Q: What does r2SCAN meta-GGA give for Ga$_3$CuSc$_2$ [#69]?
A: The states at the Fermi level per eV per atom of its element (Sc 3d) is 1.17, the states at the Fermi level per eV per atom of its element (Cu 3d) is 0.18, the states at the Fermi level per eV per atom of its element (Ga 4s) is 0.018 and the states at the Fermi level per eV per atom of its element (Ga 4p) is 0.28.

Task: estimate the r2SCAN meta-GGA result for Al$_{10}$Fe$_2$U [#63].
Answer: net magnetic moment 0.00 μB per atom